DFT results

With GLLB-SC, we obtain for Cs2RbYCl6 (Fm-3m) a CBM effective mass of 0.48 m₀.